Computed values

crystal  symmetry  case  functional  density of states N(E) averaged over approximately EF ± 0.2 eV [states/eV per atom]
NbV₂  P6₃/mmc  (10-10)-oriented surface, slab thickness = 13.1 Å  hybrid DFT (HSE06)  0.602